Computed values

Formula  Symmetry  Theory  Calculated least direct gap [eV]
triclinic Si3As2Se3  P-1  r2SCAN+rVV10  1.93